Computed values

Within PBEsol, Cs2CaMgAs2 (space group P-4m2) is found to have an atomic volume of 33 Å3/atom.